First-principles data

[r²SCAN+rVV10] tetragonal GeO₂(100)/MgO(100): work of interfacial separation = 0.962 J/m^2, d_min (film–substrate) = 1.95 Å, interfacial dipole energy = 3.33 eV
[r²SCAN+rVV10] TiC(100)/Ta₂Se₃(101̄): work of interfacial separation = 0.537 J/m^2, d_min (film–substrate) = 2.85 Å, contact potential difference Φ(TiC) − Φ(Ta₂Se₃) = 0.0544 eV